| Formula | System | Method | Remark | Result |
|---|---|---|---|---|
| the reaction Al(CH3)* + H* → Al* + CH4* on Al-terminated Ni2Al3(10-11) | - | r²SCAN+rVV10//rev-vdW-DF2 | this method puts whole depositions too far uphill | surface reaction energy ΔE, each adsorbate in its own cell 0.35 eV |
| Al(C2H5)3Cl* → Al(C2H5)2Cl* + C2H5* on aluminum-terminated D0₂₃-phase ZrAl3(110) | - | optB88-vdW//rev-vdW-DF2 | this method puts whole depositions too far uphill | surface reaction energy ΔE, each adsorbate in its own cell -0.51 eV |
| H/4H-SiC(000-1) at a coverage of one H on every surface C site | etch step F2(g) → F (on a further H) + F (on the site's neighbour Si), with the surface's C-Si and C-H parted, which frees HF (the first reaction of F2 near the C-Si back bond of (*Si)3CH), 0.98 nm² supercell | RPBE//r²SCAN+rVV10 | not checked against measurements; on the hexagonally stacked one of this polytype's two terraces; the path was followed in a higher electronic state | reaction energy ΔEr (product relative to isolated reactants) -2.60 eV |
| reaction cyclo[CH(SiCl)CHCHCHCH]* → cyclo[CH(Si)CHCHCHCH]* + Cl* on Si-terminated Mo5Si3(110) | - | r²SCAN+rVV10//rev-vdW-DF2 | not checked against measurements | surface reaction energy ΔE, each adsorbate in its own cell -0.25 eV |
| the reaction Ir(MeCp)(chd)* → Ir(chd)* + (MeCp)* on Ir(100) | chd: 1,3-cyclohexadiene | r²SCAN+rVV10//rev-vdW-DF2 | this method puts whole depositions too far uphill; an adsorbate's ring lies on the surface, and has nearly left its metal | surface reaction energy ΔE, each adsorbate in its own cell -1.21 eV |
| (-111) surface of monoclinic ZrO2, hydroxylated with 4.5 bridging OH per nm² | reaction O-H* + O-Zr(NEt2)3* → (O)2Zr(NEt2)2* + HNEt2 (later ligand exchange; following O-H* + Zr(NEt2)4 → O-Zr(NEt2)3* + HNEt2; the grafted Zr is bonded to two O of the surface), 1.33 nm² surface cell | RPBE//r²SCAN+rVV10 | not checked against measurements; other bonds change too | energy of reaction including desorption of the gaseous product -0.51 eV; E_des of the gas-phase product -0.63 eV |
| loss of one H atom from adsorbed AlH(CH3)2Cl to the surface, forming Al(CH3)2Cl* and H*, on Al-terminated NiAl(100) | - | rev-vdW-DF2 | this method puts whole depositions too far uphill; a bond is so stretched that an adsorbate may be little more than its pieces | surface reaction energy ΔE, each adsorbate in its own cell -0.09 eV |
| HCOOH* dissociation into HCO* and OH* on Br-precovered Mo(321) (6.3 Br/nm²) | 1.11 nm² surface supercell | optB88-vdW//rev-vdW-DF2 | not checked against measurements | surface reaction energy ΔE, each adsorbate in its own cell -1.57 eV |
| the reaction CH3CH2I* → C2H5* + I* on Rh(111) precovered with 1.9 (Cp) per nm² | 1.57 nm² cell | RPBE//rev-vdW-DF2 | not checked against measurements | surface reaction energy ΔE, each adsorbate in its own cell -1.28 eV |
| reaction Cu(hfac)2* → Cu(hfac)* + hfac* on Al/Cu-terminated η2-CuAl(001) (axes b < c < a) | hfac: hexafluoroacetylacetonate | r²SCAN+rVV10//rev-vdW-DF2 | this method puts whole depositions too far uphill | surface reaction energy ΔE, each adsorbate in its own cell -1.35 eV |
| the reaction CN* → C* + N* on Al/Ru-terminated RuAl(110) | - | rev-vdW-DF2 | not checked against measurements | surface reaction energy ΔE, each adsorbate in its own cell -0.55 eV |
| α-cristobalite SiO2(101) with a single-silanol surface concentration of 4.9 × 10¹⁴ cm⁻² | reaction O-Zr(C5H5)(NMe2)2* + O → O-Zr(C5H5)(NMe2)(NMeCH2)* + OH (hydrogen abstraction by a radical; following O-H* + ZrCp(NMe2)3 → O-Zr(C5H5)(NMe2)2* + HNMe2; the grafted Zr is bonded to one O of the surface), 1.63 nm² surface cell | RPBE//r²SCAN+rVV10 | not checked against measurements | reaction energy with reactants and products at infinite separation -0.77 eV |
| surface reaction HCHO* → HCO* + H* over Ru(0001) at a Me-amd coverage of 3.1 per nm² | 1.59 nm² cell, Me-amd: N,N'-dimethylacetamidinate | rev-vdW-DF2 | not checked against measurements; an adsorbed state may be short-lived | surface reaction energy ΔE, each adsorbate in its own cell -0.37 eV |
| decomposition of adsorbed CH2CNCH to adsorbed CH2CN and adsorbed CH on Co/Si-terminated CoSi2(110) | - | r²SCAN+rVV10//rev-vdW-DF2 | not checked against measurements | surface reaction energy ΔE, each adsorbate in its own cell -0.05 eV |
| (2×1)-reconstructed Si0.5Ge0.5(100) surface with each dimer atom terminated by one hydrogen atom | etch step (*Si)GeH3 + *Ge-H → *Si + *Ge + GeH4(g) (GeH4 leaving, with a neighbour's H; once the site has reacted with 2 H2), Ge site with initial Ge-H bond lengths of 1.53, 1.53 and 1.54 Å and Ge-Si of 2.40 Å, cleavage of the 2.40 Å bond, 1.22 nm² surface cell | HSE06-D3(BJ)//r²SCAN+rVV10 | r2SCAN+rVV10 missed its lab check on desorption; may include the relief of strain in an etched pit; one random arrangement of the alloy | reaction energy E_rxn with the separated products as the final state 1.65 eV; desorption energy E_des of the volatile product 0.39 eV |
| scission of surface-bound Si(CH3)3 into surface-bound Si(CH3)2 and CH3 on Co(0001) | - | r²SCAN+rVV10//rev-vdW-DF2 | not checked against measurements | surface reaction energy ΔE, each adsorbate in its own cell -0.07 eV |
| Ta(CH3O)5(a) + H(a) → Ta(CH3O)4(a) + CH3OH(a) on an ε-TaN(10-11) slab terminated by N atoms | - | optB88-vdW//rev-vdW-DF2 | this method puts whole depositions too far uphill | surface reaction energy ΔE, each adsorbate in its own cell 0.51 eV |
| vitreous Hf2Si2O5N2 | reaction Si-O + HCl → Si-Cl + H-O of one molecule with one Si-O bond, lowest identified by screening such bonds | PBE0-D3(BJ) on r²SCAN+rVV10 geometries | the same calculation in r2SCAN+rVV10 missed its lab check on reaction energies; a learned potential made the glass; the search is unsure in glasses with a metal; the attacked bond doesn't fully break | E(product) − E(empty glass) − E(free molecule) -0.20 eV |
| H-terminated Ge(111) (one H per surface Ge atom) | etch step (*Ge)GeHCl2 → *GeCl + GeHCl(g) (GeHCl leaving), 1.25 nm² supercell | r²SCAN+rVV10 | this method missed its lab check on desorption | reaction energy E_rxn with the separated products as the final state 1.78 eV; desorption energy E_des of the volatile product 0.58 eV |
| bixbyite-structure Y2O3(111) fluorinated to 3.1 F per nm² | ligand transfer F* + AlCl(CH3)2 → CH3* + AlFCl(CH3), which hands CH3 to a top Y atom (originally bonded to 3 O and 3 F), surface unit cell of 1.94 nm² | ωB97M-V//r²SCAN+rVV10 | not checked against measurements; the ligand ends on another atom | ΔE (separated reactants → separated products) 0.89 eV |
| reaction Ti(CH3)2(Cp)* → Ti(CH3)2* + (Cp)* on Si-terminated TiSi(210) (axes b < c < a) | - | r²SCAN+rVV10//rev-vdW-DF2 | this method puts whole depositions too far uphill | surface reaction energy ΔE, each adsorbate in its own cell 0.61 eV |
| reaction Hf(CH3O)(MeCp)2(CH3)(NH2)* → Hf(CH3O)(MeCp)2(CH3)* + NH2* on Hf/N-terminated HfN(100) | - | optB88-vdW//rev-vdW-DF2 | this method puts whole depositions too far uphill | surface reaction energy ΔE, each adsorbate in its own cell -0.43 eV |
| MgF2 (110) | ligand transfer F* + Ga(CH3)3 → CH3* + GaF(CH3)2, which hands CH3 to a top Mg atom (originally bonded to 5 F), surface unit cell of 1.58 nm² | HSE06-D3(BJ)//r²SCAN+rVV10 | not checked against measurements; the ligand ends on another atom | ΔE (separated reactants → separated products) 1.61 eV |
| the reaction SiH2I2* → SiH2I* + I* on Co/Si-terminated CoSi(100) precovered with 5.1 I per nm² | 1.17 nm² cell | RPBE//rev-vdW-DF2 | not checked against measurements; it may split as it lands; the layer rearranges into a higher form than its reference, and a lower one may exist; the search may have missed a lower arrangement of the layer | surface reaction energy ΔE, each adsorbate in its own cell 2.28 eV |
| CF3(ads) → CF2(ads) + F(ads) on the Pt(111) surface | - | rev-vdW-DF2 | not checked against measurements | surface reaction energy ΔE, each adsorbate in its own cell 0.65 eV |
| bixbyite-structure In2O3(111) surface hydroxylated with 3.4 bridge-bonded OH per nm² | reaction O-H* + O-In(NMe2)2* → (O)2In(NMe2)* + HNMe2 (later ligand exchange; following O-H* + In(NMe2)3 → O-In(NMe2)2* + HNMe2; the grafted In is bonded to two O of the surface), surface cell area 1.78 nm² | RPBE//r²SCAN+rVV10 | not checked against measurements; other bonds change too | energy change of reaction, final state = separated products 0.97 eV; desorption energy of the gas-phase product 1.04 eV |
| fluorinated α-Al2O3(0001) with 15.3 F/nm² | ligand transfer F* + SiCl4 → Cl* + SiFCl3, which hands Cl to a top Al atom (originally bonded to 3 O and 3 F; already with 2 Cl in place of as many F), surface unit cell of 1.37 nm² | RPBE//r²SCAN+rVV10 | not checked against measurements; a state may be metastable | net reaction energy including product desorption, relative to the separated reactants, for the lowest-energy surface form found 1.13 eV |
| fluorinated (-111) facet of m-HfO2 carrying 18.3 F per square nanometre | ligand transfer F* + AlCl(CH3)2 → CH3* + AlFCl(CH3), which hands CH3 to a top Hf atom (originally bonded to 5 F and 3 O), surface unit cell of 1.31 nm² | RPBE//r²SCAN+rVV10 | not checked against measurements; other bonds change too; the starting site has a lower form; the surface is metastable, as it has a lower form | reaction energy from the deepest bound state found to the separated products 1.90 eV |
| the reaction Si3H8* → SiH3SiH2SiH2* + H* on Ru/Si-terminated CsCl-type RuSi(110) precovered with 12.3 O per nm² | 0.97 nm² cell | rev-vdW-DF2 | not checked against measurements; the surface itself rearranges; the layer rearranges into a lower form than its reference; an adsorbed state may be short-lived; it may split as it lands; the layer has a lower arrangement that the search missed; the search may have missed a lower arrangement of the layer; may include a further rebuilding of the surface | surface reaction energy ΔE, each adsorbate in its own cell 0.07 eV |
| the reaction H2* + Cl* → HCl* + H* on Si-terminated tetragonal MoSi2(112) precovered with 8.1 Cl per nm² | 1.24 nm² cell | RPBE//rev-vdW-DF2 | not checked against measurements; the surface itself rearranges; the layer rearranges into a lower form than its reference; the layer has a lower arrangement that the search missed; may include a further rebuilding of the surface | surface reaction energy ΔE, each adsorbate in its own cell -0.44 eV |
| bare hexagonal La2O3(0001) | etch step (*Br)3(*O)2(*OH)2La → the surface without it + LaBr3(g) (LaBr3 leaving; once the site has reacted with 3 HBr), 1.20 nm² cell | r²SCAN+rVV10 | not checked against measurements; other bonds change too | reaction energy with the separated products as the final state 5.07 eV |
| clean (11-20) surface of GaN | reaction Mg(C5H5)2(g) → MgC5H5* + C5H5* (dissociative adsorption; MgC5H5 goes to the Ga atom and C5H5 to the N atom) at two top atoms that face each other across a trough (bare Ga and bare N), surface cell area 1.14 nm² | HSE06-D3(BJ)//r²SCAN+rVV10 | not checked against measurements; one fragment hasn't reached its own site | ΔE_rxn from the separated reactants to the product -0.97 eV |